First-principles data

1. Sc2GaAl2N5 (R3m), on the lattice of Sc2InAl2N5: GW (G0W0@r2SCAN) calculated lowest direct band-gap energy E_dir 2.848 eV